DFT results

* Fe2CsS2 (#139): DFT-PBE cell volume per atom 19.4 Å³/atom
* Rb3NiPd2F9 (P-3m1): r2SCAN+U formation energy -2.32 eV per atom
* NbCu2KS4 (#40): DFT-HSE06 calculated minimum direct band gap 2.76 eV
* Ga4Mn3Si3N10 (#1): DFT-r2SCAN ρ_calc 5.04 g/cm3, energy relative to competing phases 35 meV/atom, atomization energy per atom 5.00 eV per atom
* NaCoS2 (I-42d): DFT-r2SCAN ρ_calc 3.09 g/cm3, energy relative to competing phases 127 meV/atom, atomization energy per atom 3.64 eV per atom, density of states at the Fermi level 0.08 per eV per atom
* La2Tl3Cl15 (#155): r2SCAN+rVV10 magnetic moment per atom 0.00 μB per atom
* RhSr2As (#63): DFT-r2SCAN magnetic moment per atom 0.00 μB per atom
* Pb2Pd (#140): DFT-r2SCAN calculated energy band gap 0.00 eV [experimental value: band gap = 0 eV (C16, a metal, no gap)]
* Sr2MgB2O6 (#12): r2SCAN+rVV10 ρ_calc 4.29 g/cm3, energy relative to competing phases -35 meV/atom, atomization energy per atom 6.33 eV per atom
* wurtzite MgSe: HSEsol calculated minimum direct band gap 3.55 eV, ρ_calc 3.31 g/cm3, energy relative to competing phases 25 meV/atom [experimental value: MgSe (rock salt, Fm-3m): density = 4.2 g/cm³; MgSe (zinc blende, F-43m): band gap = 4.05 eV (300 K)]
* AgK2Sb (#63): DFT-HSE06 calculated minimum direct band gap 1.94 eV, ρ_calc 3.65 g/cm3, energy relative to competing phases -33 meV/atom
* LiHCl2 (#113): r2SCAN+rVV10 formation energy -1.34 eV per atom